First-principles data

When Co16InSi15 (space group Fm-3m) is calculated with r²SCAN, the compression modulus is 222 GPa.

When Ni5SiS2 (space group I4/mmm) is calculated with r²SCAN, the compression modulus is 49 GPa.

When B1 Lu1 Pt3 (space group P4mm, tetragonal) is calculated with r²SCAN, the compression modulus is 202 GPa.

When Ga3 Zn1 Zr2 (space group Cm, monoclinic) is calculated with r²SCAN, the compression modulus is 119 GPa.

We ran r²SCAN on Co2 Ga4 Mn1 (space group Immm, orthorhombic) and found that its compression modulus is 122 GPa.

When B2 PdCu (space group Pm-3m) is calculated with GGA-PBEsol, the compression modulus is 186 GPa.

We ran r²SCAN on In1 Ni1 Y1 (space group P-62m, hexagonal) and found that its compression modulus is 93 GPa.

When I2 Te2 V1 (space group C2/m, monoclinic) is calculated with r2SCAN+D4, the compression modulus is 17 GPa.

We ran r2SCAN+rVV10 on B3 Pd7 (space group P6_3mc, hexagonal) and found that its compression modulus is 201 GPa.

We ran r²SCAN on TlZnAsO4 (space group P21) and found that its compression modulus is 42 GPa.

We ran r2SCAN+rVV10 on Cd2GeSiAs4 (space group I-4) and found that its compression modulus is 67 GPa.

We ran r2SCAN+U on BaV6O11 (space group Cmcm) and found that its compression modulus is 188 GPa.

We ran r2SCAN+rVV10 on ordered GeSe0.5S0.5 (space group P2_1/m, monoclinic) and found that its compression modulus is 30 GPa.

When Re5 Ta6 Ti1 (space group P4/mmm, tetragonal) is calculated with r2SCAN+rVV10, the compression modulus is 275 GPa.

When Au1 Ho2 In3 (space group P3m1, trigonal) is calculated with r²SCAN, the compression modulus is 75 GPa.

We ran r2SCAN+rVV10 on In4 S3 Sb1 (space group I4/mmm, tetragonal) and found that its compression modulus is 67 GPa.

When In2 Mg3 S6 (space group C2, monoclinic) is calculated with r²SCAN, the compression modulus is 62 GPa.

When Ge2 Ir1 (space group Fm-3m, cubic) is calculated with r²SCAN, the compression modulus is 157 GPa.

We ran r²SCAN on Ti3SnO7 (space group P21) and found that its compression modulus is 147 GPa.

We ran r2SCAN+rVV10 on LiCaBi (space group Pnma) and found that its compression modulus is 35 GPa.

We ran r2SCAN+rVV10 on Ba3 Li1 Pb3 (space group C2/m, monoclinic) and found that its compression modulus is 28 GPa.

We ran r2SCAN+rVV10 on Al16 Pd7 Ti6 (space group Fm-3m, cubic) and found that its compression modulus is 140 GPa.

When C3 Mo2 Nb2 (space group C2/m, monoclinic) is calculated with GGA-PBEsol, the compression modulus is 228 GPa.

When PrPdHg5 (space group P4/mmm) is calculated with r²SCAN, the compression modulus is 64 GPa.

We ran GGA-PBEsol on Zr3Ga3C5 (space group P63/mmc) and found that its compression modulus is 194 GPa.

We ran r2SCAN+rVV10 on Zn8Te7Se (space group F-43m) and found that its compression modulus is 54 GPa.

When In1 Pt2 Y2 (space group P4/mbm, tetragonal) is calculated with r²SCAN, the compression modulus is 107 GPa.

When Br2 Cs1 I1 Pb1 (space group Pnma, orthorhombic) is calculated with r2SCAN+rVV10, the compression modulus is 17 GPa.

When Ag16PdSn7Te16Se8 (space group Pm) is calculated with r2SCAN+rVV10, the compression modulus is 43 GPa.

When Cu2 O1 Ti3 (space group P4_132, cubic) is calculated with r²SCAN, the compression modulus is 164 GPa.

When Ag1 As2 Na2 (space group C2/m, monoclinic) is calculated with r²SCAN, the compression modulus is 41 GPa.

When Ge2 Ir3 La1 (space group P6/mmm, hexagonal) is calculated with r2SCAN+rVV10, the compression modulus is 200 GPa.